First-principles data

According to GGA-PBE, LuScGa2O6 (No. 164) (remark: doubtful: it includes the strain energy of another functional's geometry) has an energy of mixing from LuGaO3 and ScGaO3 in the P63/mmc structure of 7.767 meV/atom.